DFT results

According to HSE06, LiBa₂Sr₂B₃N₆ [#69] has an avg. distance from Ba to its 6 NNs of 2.840 Å. According to r²SCAN, HgSiO₃ [#167] has an electron effective mass of 0.29 m0. At the HSEsol+SOC level, MgCdZnTe₃(100) [#44] (thickness t = 8.9 Å) shows a calculated E_gap of 2.35 eV. According to HSE06, a Cl dopant on an O site in Cs₃MoO₃F₃ [#146] (1 of 9 replaced) has a calculated largest energy gap near the Fermi level of 2.777 eV, a calculated HOMO-LUMO gap of 2.693 eV and a total spin magnetic moment of the cell of 1 Bohr magnetons. At the HSE06 level, a neutral Ca self-interstitial in SrCa₂Pt [#62] (32 atoms per supercell) (remark: doubtful: the moment doesn't fit the electron count, so bands are partly filled on this k-mesh) shows a calculated HOMO-LUMO gap of 0.000 eV, a total spin magnetic moment of the cell of 1.506 Bohr magnetons and a maximum atom-resolved spin moment of 0.035 Bohr magnetons. According to RS-DDH, BaMgSeSO₈ [#146] has a calculated E_gap of 7.89 eV. According to PBEsol+SOC, MgSc₂Ir(110) [#225] (thickness t = 11.7 Å) has a density of electronic states g(E) within roughly 0.2 eV on either side of the Fermi level of 0.954 states/eV per atom. According to PET-OMat-S+D3(BJ) (machine-learned potential), a free-standing 2D crystal of ordered ZrS₁.₇₅Se₀.₂₅ [#8] (N = 3 layers) has a cleavage energy of 0.44 J m-2.